Calculations on one CO2 molecule in densified glassy SiO2 (transition-state structure in the ring of 8 Si and 8 O forming one cell's limiting constriction, whose centre lies 1.85 Å from the nearest atom of the undistorted network, shortest contact 2.39 Å from guest C to host O) with r²SCAN+rVV10 (remark: the glass is a bond-switching model) yield a net AIM charge on the molecule of -0.05 e, a length of the molecule's longest bond of 1.168 Å, a max. glass-atom displacement of 0.67 Å and a strain energy of the glass network of 1.17 eV.